With hybrid DFT (HSE06), we obtain for a defect pair of Hf on the Al site and Ca on the Al site in w-AlN (charge +1, spin 1/2, about C1 symmetry, nucleus: N with 4 Al at 1.85 to 1.90 Å, 2.78 Å from the atom with the most spin) a principal ¹⁴N hyperfine value (smallest in size) of 0.35 MHz, a principal ¹⁴N hyperfine value (middle in size) of 0.37 MHz, a principal ¹⁴N hyperfine value (largest in size) of 9.59 MHz and a core-polarization part of the isotropic ¹⁴N hyperfine coupling of -2.91 MHz.